First-principles data

| Compound | Case | Functional | Remark | ⁷¹Ga QCC (C_Q) [MHz] |
|---|---|---|---|---|
| amorphous InGaZnO4 (cooled at 270 K/ps) | Ga atom (bonded to 5 O; 3.42 Å from the defect) at interstitial H (charge -1; as a hydroxyl; nearest metals Ga at 2.3 Å, Ga at 2.6 Å, In at 2.9 Å, Ga at 2.9 Å and Zn at 3.0 Å) | HSE06 on r²SCAN geometries | such values missed their lab check; a learned potential made the glass; metals trap two of the electrons, and in HSE06 such forms are almost never as stable as charge +1; includes a lasting rearrangement of the glass | 15.9 |